1. H<sub>6</sub>InGaN<sub>2</sub>F<sub>6</sub> (Cm, monoclinic), (001) biaxial strain, ε = -1%: mBJ (remark: doubtful) hole mass (harmonic mean over directions) 4.746 m_e
2. AlAgBaF<sub>6</sub> (P312, trigonal), under 1.5 GPa: DFT (PBEsol) (remark: doubtful) hole mass (harmonic mean over directions) 7.629 m_e
3. C<sub>14</sub>H<sub>12</sub>F<sub>4</sub>I<sub>2</sub>N<sub>2</sub> (P2<sub>1</sub>/c, monoclinic): optB88-vdW hole mass (harmonic mean over directions) 3.893 m_e
4. NbOI<sub>2</sub> (C2/m, monoclinic): rev-vdW-DF2 (remark: doubtful) hole mass (harmonic mean over directions) 1.922 m_e
5. AsO2 (C2/m): TPSS (remark: doubtful) hole mass (harmonic mean over directions) 0.940 m_e
6. ordered Mg<sub>0.5</sub>Zn<sub>0.5</sub>S (Pmc2<sub>1</sub>, orthorhombic), -3.6% strain along [010], no Poisson relaxation: PBEsol+D3(BJ) hole mass (harmonic mean over directions) 0.599 m_e
7. C<sub>4</sub>H<sub>6</sub>N<sub>6</sub>O<sub>3</sub> (C2/c, monoclinic): r2SCAN+rVV10 (remark: doubtful) hole mass (harmonic mean over directions) 3.947 m_e
8. RbRhS2 (R3m): BEEF-vdW hole mass (harmonic mean over directions) 1.416 m_e, shear modulus (Hill average) 32.60 GPa, Young's modulus (Hill average) 82.77 GPa, elastic constant C11 118.3 GPa, elastic constant C12 42.90 GPa
9. GeP<sub>2</sub>O<sub>6</sub>F<sub>2</sub> (P-3, trigonal): DFT (r2SCAN) hole mass (harmonic mean over directions) 3.016 m_e
10. PbMgSn2SeS3 (Cm): DFT (LDA) hole mass (harmonic mean over directions) 0.178 m_e
11. InScS<sub>2</sub> (P6<sub>3</sub>/mmc, hexagonal), (10-10) biaxial strain, ε = -0.5%: MGGAC hole mass (harmonic mean over directions) 0.325 m_e
12. fcc Ar, under 3 GPa: HSE06+D3 (remark: doubtful) hole mass (harmonic mean over directions) 1.757 m_e
13. GeLi2Se4Zn (I-42m), using the Li2ZnGeS4 cell parameters: DFT (r2SCAN) (remark: doubtful) hole mass (harmonic mean over directions) 0.437 m_e
14. 3R-MoSe<sub>2</sub>, uniaxial strain ε = +2% along [0001]: DFT (LDA) hole mass (harmonic mean over directions) 1.092 m_e; vs lab value: MoSe2 (phase not stated): hole mass 0.75 m_e (monolayer, spin-resolved, heavier of two spin-split valence bands)
15. MnAg<sub>2</sub>F<sub>6</sub> (C2/m, monoclinic): MGGAC (remark: doubtful) hole mass (harmonic mean over directions) 4.617 m_e
16. Ag<sub>2</sub>BaC<sub>2</sub>O<sub>6</sub> (P-3, trigonal): MGGAC (remark: doubtful) hole mass (harmonic mean over directions) 3.117 m_e
17. AlGa<sub>4</sub>InAs<sub>6</sub> (Pmm2, orthorhombic): r2SCAN+D3(BJ) hole mass (harmonic mean over directions) 0.142 m_e
18. BaCaBiBr (R-3m), -3% uniaxial strain along [1-100]: DFT (r2SCAN) hole mass (harmonic mean over directions) 1.235 m_e, energy relative to the unstrained cell 3.446 meV/atom, uniaxial stress, positive in tension -0.875 GPa
19. C<sub>5</sub>H<sub>5</sub>NO<sub>3</sub> (P-1, triclinic): HISS (remark: doubtful) hole mass (harmonic mean over directions) 4.735 m_e
20. Al<sub>3</sub>Tl<sub>2</sub>P<sub>3</sub>S<sub>3</sub> (Pmm2, orthorhombic): DFT (r2SCAN) hole mass (harmonic mean over directions) 0.939 m_e
21. C<sub>6</sub>H<sub>4</sub>BrNO (P2<sub>1</sub>/c, monoclinic), under 6 GPa: DFT (LDA) (remark: doubtful) hole mass (harmonic mean over directions) 8.986 m_e
22. As<sub>2</sub>OS<sub>2</sub> (C2/m, monoclinic): rev-vdW-DF2 (remark: doubtful) hole mass (harmonic mean over directions) 0.976 m_e
23. ordered Sn<sub>0.625</sub>Ge<sub>0.375</sub>O (P4mm, tetragonal), (001) biaxial strain, ε = -0.75%: r2SCAN+rVV10 (remark: doubtful: the gap is so narrow that the bands may be inverted) hole mass (harmonic mean over directions) 2.506 m_e
24. ScBr<sub>2</sub>I (C2/m, monoclinic), (001) biaxial strain, ε = +2.4%: r2SCAN+D3(BJ) hole mass (harmonic mean over directions) 0.752 m_e, energy relative to the unstrained cell 5.091 meV/atom, mean in-plane stress, positive in tension 1.045 GPa